Task: estimate the r2SCAN+U result for NiAs2O4 (P42/mbc).
Answer: frequency of the highest phonon mode 826 cm-1, arithmetic mean of the phonon frequencies 350 cm-1, equivalent Debye temperature for the first phonon frequency moment 671 K, maximum phonon gap width Δω_max 64 cm-1, zero-point vibrational energy (ZPVE) 65.0 meV per atom and specific heat capacity at constant volume cV (T = 298 K) 0.493 J/g·K

Q: What does r²SCAN give for Sr2(SeO4)F2 (C2/c)?
A: The frequency of the highest phonon mode is 919 cm-1, the zone-center wavenumber νLO of the highest longitudinal mode is 919 cm-1, the arithmetic mean of the phonon frequencies is 321 cm-1, the equivalent Debye temperature for the first phonon frequency moment is 615 K, the maximum phonon gap width Δω_max is 349 cm-1 and the zero-point vibrational energy (ZPVE) is 59.6 meV per atom.